Calculated properties

Formula & Symmetry & Functional & Cell volume per atom [Å^3/atom] \\
\hline
SnMg₂S₄ & P4₁22 & r²SCAN & 21.6 \\
Li3Pu2Br8 & P-1 & r2SCAN+rVV10 & 28.0 \\
Zn₂PtSr & R3̄m & r²SCAN & 22.0 \\
CdTl₂Br₃Cl & Immm & r2SCAN+rVV10 & 32.4 \\
Al₈MoHf₃ & R3m & r²SCAN & 16.5 \\
SnScTlCl₆ & P312 & r2SCAN+rVV10 & 30.5 \\
VPbTl₂Cl₆ & P1̄ & r2SCAN+U+rVV10 & 27.9 \\
BiAu₂Tb₅ & I4/mcm & r²SCAN & 27.1 \\
V₉Ti₄ & R3̄m & r²SCAN & 14.6 \\
CuSnB₂O₆ & P1̄ & r2SCAN+U & 9.7 \\
Sr3Ni2Ga3 & Cmcm & r²SCAN & 23.6 \\
Ag₂NiLa₂ & C2/m & r²SCAN & 24.8 \\
MgCuP₂O₇ & C2 & r2SCAN+U & 10.7 \\
Al₃RhY₂ & R3̄m & r²SCAN & 19.1 \\
NbBiSr₂O₆ & Pn3̄ & r²SCAN & 14.9 \\
MnYbFrSe₃ & Cmcm & r2SCAN+rVV10 & 30.7 \\